Computed values

Compound  Space group  System  Method  Remark  Specific surface energy [J m⁻²]
Cs₂NiO₂  I4/mmm  (110)-oriented surface, 12.3 Å thick film  PBE+U  doubtful: it includes the strain energy of another functional's geometry  0.16